Computed values

tetragonal Hg₂AgBS₄(101) (I-42m) was studied in r2SCAN meta-GGA, where its surface energy per unit area equals 0.30 J/m².

L11 PtPd(0001) was studied in r2SCAN meta-GGA, where its surface energy per unit area equals 1.62 J/m².

Within r2SCAN meta-GGA, monoclinic Ti₁₁O₁₄(10-1) (C2/m) is found to have a surface energy per unit area of 1.11 J/m².

The (11-20) surface of PbNi6Mn2Te3O18 (P63/m) was studied in r2SCAN+U, where its surface energy per unit area equals 1.17 J/m².